Calculated properties

With r²SCAN+rVV10, we obtain for C₁₀H₁₈CaCl₂N₂O₄ (#14) an electrons per atom (filled shells, C 2p) of 2.7, a band centre from the valence band top (filled shells, C 2p) of -4.49 eV, an electrons per atom (filled shells, O 2p) of 4.8, a band centre from the valence band top (filled shells, O 2p) of -2.50 eV, an electrons per atom (filled shells, N 2p) of 3.6 and a band centre from the valence band top (filled shells, N 2p) of -6.68 eV.
Calculations on CaGeSeO₆ (#163) with DFT-r2SCAN yield an electrons per atom (filled shells, Ge 4s) of 0.6, a band centre from the valence band top (filled shells, Ge 4s) of -7.37 eV, an electrons per atom (filled shells, Ge 4p) of 1.0, a band centre from the valence band top (filled shells, Ge 4p) of -4.31 eV, an electrons per atom (filled shells, Se 4p) of 1.4 and a band centre from the valence band top (filled shells, Se 4p) of -5.90 eV.
Calculations on HfNbZn (#38) with DFT-r2SCAN yield an electrons per atom (filled shells, Hf 5d) of 3.3, a band centre from the Fermi level (filled shells, Hf 5d) of -1.69 eV, an electrons per atom (filled shells, Nb 4d) of 4.6, a band centre from the Fermi level (filled shells, Nb 4d) of -1.50 eV, an electrons per atom (filled shells, Zn 3d) of 9.9 and a band centre from the Fermi level (filled shells, Zn 3d) of -7.13 eV.
Calculations on Mg₆AgIn₂ (#12) with DFT-r2SCAN yield an electrons per atom (filled shells, Ag 4d) of 9.9, a band centre from the Fermi level (filled shells, Ag 4d) of -5.21 eV, an electrons per atom (filled shells, In 5s) of 1.7, a band centre from the Fermi level (filled shells, In 5s) of -5.75 eV, an electrons per atom (filled shells, In 5p) of 3.5 and a band centre from the Fermi level (filled shells, In 5p) of -2.73 eV.
Calculations on PuPt5 (F-43m) with DFT-r2SCAN yield an electrons per atom (filled shells, Pu 6d) of 2.8, a band centre from the Fermi level (filled shells, Pu 6d) of -3.28 eV, an electrons per atom (filled shells, Pu 5f) of 5.1, a band centre from the Fermi level (filled shells, Pu 5f) of -1.38 eV, an electrons per atom (filled shells, Pt 5d) of 8.9 and a band centre from the Fermi level (filled shells, Pt 5d) of -3.01 eV.
With r²SCAN+U+rVV10, we obtain for Rb2MnFeCl6 (Immm) an electrons per atom (filled shells, Cl 3p) of 5.7 and a band centre from the valence band top (filled shells, Cl 3p) of -2.47 eV.
Calculations on Sr₂Ir₄Ge₃Sb (#115) with DFT-r2SCAN yield an electrons per atom (filled shells, Ir 5d) of 8.2, a band centre from the Fermi level (filled shells, Ir 5d) of -2.94 eV, an electrons per atom (filled shells, Ge 4s) of 1.5, a band centre from the Fermi level (filled shells, Ge 4s) of -9.36 eV, an electrons per atom (filled shells, Ge 4p) of 2.9 and a band centre from the Fermi level (filled shells, Ge 4p) of -3.96 eV.
Calculations on Zr3C2Sb (P63/mmc) with DFT-r2SCAN yield an electrons per atom (filled shells, Zr 4d) of 2.9, an electrons per atom (filled shells, C 2p) of 3.3, a band centre from the Fermi level (filled shells, C 2p) of -3.25 eV, an electrons per atom (filled shells, Sb 5s) of 1.6, a band centre from the Fermi level (filled shells, Sb 5s) of -10.03 eV and an electrons per atom (filled shells, Sb 5p) of 3.5.